Simulation summary

4H-SiC (P6_3mc), Ga interstitial, lowest-energy structure on the migration pathway / HSE06 (remark: a rival form or path lies close; not checked against measurements) / relaxation volume (charge state +3, electron reservoir at the VBM): 12.4 Å^3 / relaxation volume ΔV_rel of the +3 charge state, Fermi energy at the conduction band edge: 13.5 Å^3
C (Fd-3m), interstitial K, in the lowest form on its migration path / DD-r2SCAN (remark: the same calculation in r2SCAN missed its lab check) / relaxation volume (charge state +1, electron reservoir at the VBM): 18.1 Å^3 / relaxation volume ΔV_rel of the +1 charge state, Fermi energy at the conduction band edge: 19.0 Å^3
zinc-blende SiGe, C interstitial, ordered alloy, lowest-energy configuration for each charge state / r2SCAN (remark: not checked against measurements) / relaxation volume (charge state -1, electron reservoir at the VBM): 8.7 Å^3 / relaxation volume ΔV_rel of the -1 charge state, Fermi energy at the conduction band edge: 11.5 Å^3 / min. slope of formation energy vs. (001) biaxial tensile strain across orientational variants of the defect, q = -1, EF = VBM: -153 meV/% / (dE_f/dε_∥)_max over orientations, (001) biaxial strain, tension positive, q = -1, EF = E_VBM: 127 meV/% / minimum ∂E_form/∂ε over orientations, uniaxial tension along [110] with lateral relaxation, charge state -1, Fermi level at Ev: -75 meV/% / strain coefficient of the formation energy (tension positive) for uniaxial loading along [110] with free lateral relaxation, most positive over orientations, charge -1, Fermi level at EV: 111 meV/%
face-centered cubic Ir, substitutional Mn / PBEsol (remark: this method missed its lab check) / V_rel: -2.3 Å^3 / strain derivative of the formation energy under tensile biaxial strain in the (111) plane: 83 meV/% / dE_f/dε (uniaxial stress ∥ [100], tensile ε > 0): 24 meV/%
rhombohedral LaAlO3 (R-3c), Cl interstitial, lowest-energy structure on the migration pathway / HSE06 (remark: rough, as the host's stress is far from linear; a rival form or path lies close; depends on the cell's size; not checked against measurements) / relaxation volume (charge state +1, electron reservoir at the VBM): 27.2 Å^3 / relaxation volume ΔV_rel of the +1 charge state, Fermi energy at the conduction band edge: 25.8 Å^3
α-Al2O3 (R-3c), F on O's site, in its lowest form at each charge / DD-r2SCAN (remark: not checked against measurements) / relaxation volume (charge state +1, electron reservoir at the VBM): 1.5 Å^3 / relaxation volume ΔV_rel of the +1 charge state, Fermi energy at the conduction band edge: 9.5 Å^3 / sensitivity of the defect formation energy to biaxial tensile strain in the (001) plane, charge state +1, electron chemical potential at the VBM: 48 meV/% / minimum ∂E_form/∂ε over orientations, uniaxial tension along [100] with lateral relaxation, charge state +1, Fermi level at Ev: -6 meV/% / strain coefficient of the formation energy (tension positive) for uniaxial loading along [100] with free lateral relaxation, most positive over orientations, charge +1, Fermi level at EV: 28 meV/%
rock-salt MgO, complex of an O vacancy and a N substitutional on O, lowest-energy structure on the migration pathway / PBEsol (remark: a rival form or path lies close; not checked against measurements) / relaxation volume (charge state +1, electron reservoir at the VBM): 7.4 Å^3 / relaxation volume ΔV_rel of the +1 charge state, Fermi energy at the conduction band edge: 17.2 Å^3
anatase (TiO2), complex of a N substitutional on O and an Al substitutional on Ti, global-minimum configuration found for each charge state / r2SCAN (remark: the pair may not be bound; not checked against measurements) / relaxation volume (charge state -2, electron reservoir at the VBM): -1.6 Å^3 / relaxation volume ΔV_rel of the -2 charge state, Fermi energy at the conduction band edge: -0.5 Å^3 / sensitivity of the defect formation energy to biaxial tensile strain in the (001) plane, charge state -2, electron chemical potential at the VBM: -120 meV/% / minimum ∂E_form/∂ε over orientations, uniaxial tension along [100] with lateral relaxation, charge state -2, Fermi level at Ev: -70 meV/% / strain coefficient of the formation energy (tension positive) for uniaxial loading along [100] with free lateral relaxation, most positive over orientations, charge -2, Fermi level at EV: -27 meV/%
fcc Co, substitutional Mn / RPBE (remark: this method missed its lab check) / V_rel: 2.5 Å^3 / strain derivative of the formation energy under tensile biaxial strain in the (111) plane: -43 meV/% / dE_f/dε (uniaxial stress ∥ [100], tensile ε > 0): -8 meV/%
wurtzite AlN, Y substitutional on Al, global-minimum configuration found for each charge state / HSEsol (remark: not checked against measurements) / relaxation volume in charge state 0: 12.1 Å^3 / slope of the defect formation energy versus biaxial strain in the (001) plane (tensile positive) for charge state 0: -290 meV/% / slope of defect formation energy vs. axial tensile strain, uniaxial stress in the [100] direction, q = 0: -102 meV/%
rutile SnO2, O self-interstitial, global-minimum configuration found for each charge state / DD-r2SCAN (remark: not checked against measurements) / relaxation volume (charge state +1, electron reservoir at the VBM): 8.2 Å^3 / relaxation volume ΔV_rel of the +1 charge state, Fermi energy at the conduction band edge: 16.8 Å^3
m-ZrO2, Ru substitutional on Zr, global-minimum configuration found for each charge state / DD-r2SCAN (remark: not checked against measurements) / relaxation volume (charge state -1, electron reservoir at the VBM): 0.7 Å^3 / relaxation volume ΔV_rel of the -1 charge state, Fermi energy at the conduction band edge: 0.4 Å^3
rutile GeO2 (P4_2/mnm), Ti substitutional on Ge, global-minimum configuration found for each charge state / r2SCAN (remark: not checked against measurements) / relaxation volume (charge state -1, electron reservoir at the VBM): 6.3 Å^3 / relaxation volume ΔV_rel of the -1 charge state, Fermi energy at the conduction band edge: -1.9 Å^3
bixbyite In2O3, complex of a N substitutional on O and a F substitutional on O, global-minimum configuration found for each charge state / r2SCAN (remark: the pair may not be bound; not checked against measurements) / relaxation volume (charge state +2, electron reservoir at the VBM): 5.6 Å^3 / relaxation volume ΔV_rel of the +2 charge state, Fermi energy at the conduction band edge: 16.4 Å^3 / min. slope of formation energy vs. (001) biaxial tensile strain across orientational variants of the defect, q = +2, EF = VBM: -126 meV/% / (dE_f/dε_∥)_max over orientations, (001) biaxial strain, tension positive, q = +2, EF = E_VBM: 62 meV/% / minimum ∂E_form/∂ε over orientations, uniaxial tension along [110] with lateral relaxation, charge state +2, Fermi level at Ev: -65 meV/% / strain coefficient of the formation energy (tension positive) for uniaxial loading along [110] with free lateral relaxation, most positive over orientations, charge +2, Fermi level at EV: 51 meV/%
beta-NiAl, Ti substitutional on Ni / RPBE (remark: not checked against measurements) / V_rel: 9.8 Å^3 / local moment of the impurity atom: 0.0 Bohr magnetons / difference in total spin moment between the defective and perfect supercells, M(defect) − M(perfect): 0.0 Bohr magnetons / strain derivative of the formation energy under tensile biaxial strain in the (001) plane: -63 meV/% / dE_f/dε (uniaxial stress ∥ [100], tensile ε > 0): -19 meV/%
MnP-type NiSi (Pnma), He interstitial, lowest-energy structure on the migration pathway / r2SCAN (remark: not checked against measurements) / V_rel: 7.2 Å^3